DFT results

* K2Li3FeO4 [P21/c]: r2SCAN+U Bader volume averaged over K sites 18.1 Å^3, Bader volume averaged over Li sites 3.0 Å^3, Bader volume averaged over Fe sites 9.8 Å^3, Bader volume averaged over O sites 17.3 Å^3
* La6BiO12 [R-3]: r²SCAN 5d orbital population per La atom (occupied states) 1.1, normalized first moment of the occupied La 5d projected density of states about EF -1.78 eV, 4f orbital population per La atom (occupied states) 0.2, normalized first moment of the occupied La 4f projected density of states about EF -0.92 eV, 6s orbital population per Bi atom (occupied states) 1.0, normalized first moment of the occupied Bi 6s projected density of states about EF -8.05 eV